At the transition-state theory on HSE06-D3(BJ)//r2SCAN+rVV10 with a CCSD(T) cluster correction level, the reaction Ge2H6(g) → Ge2H5* + H* (dissociative adsorption) at two bonded surface atoms (bare Si and bare Si) on otherwise H-passivated Si(110) surface (1.25 nm² surface cell) (remark: r2SCAN+rVV10 missed its lab check on barriers) shows a log10[k(800 °C)/s⁻¹], starting from the adsorbed state of 10.3 and a log10[k(1000 °C)/s⁻¹], starting from the adsorbed state of 10.7.

According to transition-state theory on HSE06-D3(BJ)//r2SCAN+rVV10, the reaction O-H* + SiH3(NiPr2) → O-SiH2(NiPr2)* + H2 (first ligand exchange) on non-crystalline SiO$_{2}$ bearing 4.1 surface OH groups per nm² (1.45 nm² supercell) (remark: r2SCAN+rVV10 missed its lab check on barriers; one patch of a glass that a learned potential made) has a base-10 log of the elementary-step rate constant, in s⁻¹, from the adsorbed initial state at 100 °C of -6.0, a base-10 log of the elementary-step rate constant, in s⁻¹, from the adsorbed initial state at 200 °C of -2.0, a base-10 log of the elementary-step rate constant, in s⁻¹, from the adsorbed initial state at 300 °C of 0.6 and a base-10 log of the elementary-step rate constant, in s⁻¹, from the adsorbed initial state at 400 °C of 2.5.